PBEsol run on Al2TaC3 in P-3m1 finished: elastic constant C33 = 385.2 GPa, elastic constant C44 = 88.26 GPa, Hill-averaged Poisson ratio = 0.286, longitudinal sound speed in the polycrystalline material = 7.204 km/s, shear sound speed (polycrystalline) = 3.945 km/s, Debye characteristic temperature from elastic data = 604.3 K
PBEsol run on Mo3Au2 in I4/mmm, No. 139 finished: elastic constant C33 = 305.8 GPa, elastic constant C44 = 99.26 GPa, Hill-averaged Poisson ratio = 0.367